Computed values

## WMoN2 (space group P-3m1)
PET-OMat-S (machine-learned potential) results
bulk modulus: 351 GPa